Simulation summary

## Dy2W3O12 (space group C2/c)
r2SCAN results
electron Frohlich coupling: 4.25
electron polaron binding: 263 meV
electron polaron mass: 7.6 m_e
hole Frohlich coupling: 5.52
mean longitudinal polar phonon: 58 meV

## CuAuS4 (space group P2/c)
r2SCAN results
mean on site force constant (Cu): 64 N/m
mean on site force constant (Au): 194 N/m
mean on site force constant (S): 157 N/m

## cubic HfRuTe (space group F-43m), T = 300 K
r2SCAN results
median free path (heat carriers): 48 nm
median speed (heat carriers): 2.4 km/s
median lifetime (heat carriers): 17 ps

## Cu2InGaO4 (space group P-3m1)
r2SCAN results
percent change of axes for 1 percent of volume (a): 0.45
percent change of axes for 1 percent of volume (c): 0.10

## tetragonal Pt2RhSn (space group P4/mmm)
PBEsol with spin–orbit coupling results
root mean square Fermi speed: 0.30 ×10⁶ m/s
coupling weighted logarithmic mean phonon energy: 13 meV
coupling weighted root mean square phonon energy: 14 meV
lambda times mean square phonon energy: 78 meV²
phonon energy below which half of lambda lies: 13 meV
highest phonon energy: 26 meV

## X2 phase Y2SiO5, Si 2p3/2 XPS peak
HSE06 results
binding energy from the valence band top: 98.10 eV

## triclinic InVO(PO4) (space group P-1)
r²SCAN+U results
vibrational free energy (50 K): 83 meV/atom
vibrational free energy (100 K): 82 meV/atom
vibrational free energy (200 K): 75 meV/atom
vibrational free energy (298 K): 61 meV/atom
vibrational free energy (600 K): -15 meV/atom
vibrational free energy (1000 K): -169 meV/atom

## orthorhombic Hg2CdTe2S (space group Cmc2_1), T = 300 K
r²SCAN+rVV10 results
cubic forces at classical thermal displacements percent of harmonic: 26
four phonon percent of heat carrying phonons scattering: 41
tunnelling percent of conductivity: 21

## orthorhombic BiCuSCl2 (space group Cmcm)
HSE06 with spin–orbit coupling results
undoped Seebeck coefficient (600 K): -456 μV/K
undoped Seebeck coefficient (900 K): -300 μV/K

## orthorhombic Cs2LiLa(BO3)2 (space group Pbcm)
r2SCAN results
rms displacement at 298 K (Cs, a): 0.165 Å
rms displacement at 298 K (Cs, b): 0.113 Å
rms displacement at 298 K (Cs, c): 0.140 Å
rms displacement at 298 K (Li, a): 0.103 Å
rms displacement at 298 K (Li, b): 0.128 Å
rms displacement at 298 K (Li, c): 0.110 Å

## GaCr5Se8 (space group F-43m)
r2SCAN results
remark: may be too low, without LO-TO splitting
highest phonon frequency: 280 cm-1

## ScIn(PO4)2 (space group I-4m2), at 300 K
r2SCAN results
median free path (heat carriers): 30 nm
median speed (heat carriers): 3.9 km/s
median lifetime (heat carriers): 7.0 ps